Computed values

| formula | space group | theory | largest local moment [μB] | saturation magnetization [T] | magnetic energy difference ΔE = E_other − EFM (lowest-energy other order) [meV per magnetic atom] |
|---|---|---|---|---|---|
| triclinic tetravanadium heptoxide | P-1, no. 2 | HSEsol | 1.39 | 0.65 | 7 |